Computed values

With revPBE, we obtain for delafossite copper indium oxide (-1% equibiaxial strain in (0001)) an elastic strain energy of 1.497 meV atom⁻¹ and an average in-plane stress (tensile positive) of -1.651 GPa.
Calculations on trigonal In6GaAlN8 (P3m1, No. 156) (+3% biaxial strain parallel to (0001), zero out-of-plane strain) with LDA (remark: doubtful) yield an elastic strain energy of 26.61 meV atom⁻¹.
Calculations on trigonal W4S3Se5 (P3m1, No. 156) (-1% equibiaxial strain in (0001)) with PET-MAD-S 1.6+D3(BJ) (machine-learned potential) yield an elastic strain energy of 3.372 meV atom⁻¹ and an average in-plane stress (tensile positive) of -2.720 GPa.
With PBE, we obtain for KAgTe (P4/nmm) (+1.5% uniaxial strain along [100]) an elastic strain energy of 0.751 meV atom⁻¹ and a uniaxial stress σ (positive in tension) of 0.514 GPa.
With r²SCAN, we obtain for NiAs-type PtSn (P63/mmc) (+2% uniaxial strain along [11-20], other dimensions held) (remark: doubtful: it includes the strain energy of another functional's geometry) an elastic strain energy of 14.26 meV atom⁻¹.
Calculations on rock salt stannous telluride (Fm-3m, No. 225) (-3% equibiaxial strain in (001)) with r²SCAN yield an elastic strain energy of 26.51 meV atom⁻¹ and an average in-plane stress (tensile positive) of -4.727 GPa.
Calculations on monoclinic GeSiO4 (P21, No. 4) (shear strain of +0.75% between the [001] and [010] directions) with PBE yield an elastic strain energy of 0.146 meV atom⁻¹ and a shear stress of 0.399 GPa.
Calculations on In2Ga2PAs2Sb (Pmm2) (-0.8% uniaxial strain along [001]) with PET-OMat-S (machine-learned potential) yield an elastic strain energy of 0.289 meV atom⁻¹ and a uniaxial stress σ (positive in tension) of -0.409 GPa.
With PET-OMat-S (machine-learned potential), we obtain for tetrataenite (NiFe) (-4.5% equibiaxial strain in (001)) an elastic strain energy of 25.54 meV atom⁻¹ and an average in-plane stress (tensile positive) of -7.035 GPa.
Calculations on MgSeO4 (Cmcm) (-1.5% biaxial strain in the (001) plane) with PET-MAD-S 1.6 (machine-learned potential) yield an elastic strain energy of 3.122 meV atom⁻¹ and an average in-plane stress (tensile positive) of -2.775 GPa.
Calculations on tetragonal MnFePd3Ni3 (P4mm, No. 99) (-1.5% biaxial strain parallel to (001), zero out-of-plane strain) with MACE-MPA-0 (machine-learned potential) yield an elastic strain energy of 6.851 meV atom⁻¹ and an average in-plane stress (tensile positive) of -5.740 GPa.
With PET-OMat-S+D3(BJ) (machine-learned potential), we obtain for hexagonal InTe (indium(II) telluride) (P-6m2, No. 187) (+1.5% biaxial strain parallel to (0001), zero out-of-plane strain) an elastic strain energy of 3.420 meV atom⁻¹ and an average in-plane stress (tensile positive) of 0.990 GPa.
Calculations on monoclinic Li2NiAlO4 (C2/m, No. 12) (+1.5% equibiaxial strain in (001)) with SevenNet-l3i5 (machine-learned potential) yield an elastic strain energy of 2.582 meV atom⁻¹ and an average in-plane stress (tensile positive) of 3.163 GPa.
Calculations on trigonal CdHgZnTe3 (P3m1, No. 156) (-3.6% biaxial strain parallel to (0001), zero out-of-plane strain) with PBEsol yield an elastic strain energy of 28.36 meV atom⁻¹ and an average in-plane stress (tensile positive) of -4.232 GPa.
Calculations on MnFe4Pd2Ni3 (P4mm) (+0.75% uniaxial strain along [100]) with PET-OMat-S (machine-learned potential) yield an elastic strain energy of 0.481 meV atom⁻¹ and a uniaxial stress σ (positive in tension) of 1.654 GPa.
With MACE-MPA-0 (machine-learned potential), we obtain for TiCrN2 (P4/mmm) (+2.4% biaxial strain in the (110) plane) an elastic strain energy of 11.85 meV atom⁻¹ and an average in-plane stress (tensile positive) of 8.325 GPa.